We ran PBE on BaMn2P2 (I4/mmm, #139) and found that its net magnetic moment μ is 0.6 Bohr magnetons per atom.
When RhCo (P-6m2, #187) (biaxial ε_∥ = +1.5%, (11-20) plane) is calculated with PBE+SOC, the N(E_F) is 1.135 states/eV per atom and the largest atomic spin magnetic moment is 1.936 μ_B.
We ran PBE on ordered Hf0.5Zr0.5SiO4 (I-4m2, #119) and found that its hole effective mass m_h* harmonically averaged over directions is 2.485 m_e.
We ran revPBE on KLaHf2O6 (P4/mmm, #123) and found that its calculated bandgap energy is 3.4 eV.
When Mg4SSe3 (Cc) is calculated with HSE06@PBE, the calculated bandgap energy is 3.7 eV.
When ordered LaW0.5Mo0.5N3 (Pmm2, #25) is calculated with SevenNet-0 (machine-learned potential), the volume per atom is 15 Å3/atom.
When ordered Mg0.5Cd0.5S5 (C2/m, #12) is calculated with PBE0@PBE, the calculated bandgap energy is 2.2 eV.
When rhombohedral aluminium carbide (biaxial ε_∥ = -1.5%, (0001) plane) is calculated with HSE06, the calculated bandgap energy is 2.1 eV. Measurements on unstrained Al4C3 (R-3m) find a band gap of 2.0 eV (approximate value).
We ran LAK on rock-salt cuprous chloride and found that its C11 is 58.23 GPa, its C12 is 69.66 GPa and its C44 is 28.16 GPa.
When ordered Hf0.5Zr0.5SnS4 (Pm, #6) (biaxial ε_∥ = +1%, (001) plane) is calculated with r²SCAN+D3(BJ), the average electron effective mass is 0.81 m_e.
We ran PBE0@PBE on BaLi2SnSe4 (P-42c) and found that its calculated bandgap energy is 2.2 eV. In experiments on BaLi2SnSe4 (tetragonal, I-42m), the band gap is 2.18 eV.
When a sheet of SnSb2Te4 is calculated with vdW-DF, the calculated bandgap energy is 0.8 eV.
We ran PBEsol on MnFeNiO4 (Imma, #74) (+1.6% strain along [100], no Poisson relaxation) and found that its net magnetic moment μ is 0.1 Bohr magnetons per atom.
We ran PBE on Pb2ScNbO6 (lead scandium niobate) (Amm2, #38) and found that its volume per atom is 14 Å3/atom.
When AuFeOTe (Cmme, #67) (biaxial ε_∥ = -1.5%, (001) plane) is calculated with PBE, the volume per atom is 19 Å3/atom.
When SrPbTi2O6 (Pmm2, #25) (biaxial ε_∥ = -0.75%, (010) plane) is calculated with PBE (remark: doubtful), the average electron effective mass is 0.65 m_e.
When Ga2AlSb3 (Imm2, #44) is calculated with PBEsol, the volume per atom is 29 Å3/atom.
When Ti2ZrNbSi4 (Pm) is calculated with PBE, the D_calc is 5.173 g cm⁻³, the average nearest-neighbour interatomic distance is 2.521 Å, the lattice parameter a is 5.109 Å, the lattice parameter b is 3.709 Å, the cell parameter along the c axis is 6.645 Å and the lattice parameter β (conventional cell) is 90.67 deg.
When ordered InGa0.5Al0.5O3 (R3, #146) (uniaxial strain ∥ [0001]: -1%) is calculated with SevenNet-l3i5 (machine-learned potential), the volume per atom is 11 Å3/atom.
When Na6LiCuS4 (C2/m, #12) is calculated with PET-MAD-S 1.6 (machine-learned potential), the enthalpy of formation is -1.2 eV/atom.
When ZrSn3Te8 (R-3m) is calculated with AM05, the density of states within about 0.4 eV of the Fermi energy is 0.618 states/eV per atom.
We ran r²SCAN+rVV10 on SnGe4SeTe4 (Cm) (-3% biaxial strain in the (100) plane, other dimensions held) (remark: doubtful: the gap is so narrow that the bands may be inverted) and found that its average electron effective mass is 0.15 m_e.
When TiTaSi4 (F222, #22) (+4.5% strain along [100], no Poisson relaxation) is calculated with PET-OMat-S (machine-learned potential), the strain energy per atom is 26.59 meV per atom and the uniaxial normal stress (compression negative) is 12.25 GPa.
We ran r2SCAN on Ca2ZnO2Cl2 (I4/mmm, #139) (5 GPa) and found that its volume per atom is 15 Å3/atom.
We ran PBEsol on Mg3As2 (Pn-3m) and found that its lowest zone-centre optic mode frequency (negative when imaginary) is -49.22 cm^-1.
When delta-tungsten mononitride (P-6m2, #187) (uniaxial strain ∥ [1-100]: -1%) is calculated with r2SCAN, the density of states within about 0.2 eV of the Fermi energy is 0.495 states/eV per atom, the average Fermi velocity is 7.293 10⁵ m/s, the strain energy per atom is 1.699 meV per atom and the uniaxial normal stress (compression negative) is -5.213 GPa.
We ran SevenNet-0 (machine-learned potential) on Cu2NiSn (Pmmn) (remark: without LO-TO splitting) and found that its maximum zone-center phonon frequency (no LO-TO splitting) is 212 cm^-1.
We ran PBEsol on PtInAl (F-43m, #216) and found that its volume per atom is 19 Å3/atom.
We ran PBE on InBAsSb (R3m, #160) and found that its lowest zone-centre optic mode frequency (negative when imaginary) is 49.93 cm^-1.
When ThCr2Si2-type BaRh2As2 (uniaxial strain ∥ [100]: +1%) is calculated with PBEsol, the density of states within about 0.2 eV of the Fermi energy is 0.673 states/eV per atom, the strain energy per atom is 0.747 meV per atom and the uniaxial normal stress (compression negative) is 1.126 GPa.
When MnCoPtCu (Pmmm, #47) is calculated with PBEsol (remark: doubtful), the density of states within about 0.2 eV of the Fermi energy is 1.147 states/eV per atom, the average Fermi velocity is 2.548 10⁵ m/s and the spin polarization near the Fermi level is -2.36 %.
When ordered Al0.5In0.5GaS3 (R3, #146) (uniaxial strain ∥ [11-20]: -1.5%) is calculated with LDA, the mean strain normal to the load axis is 0.506 %.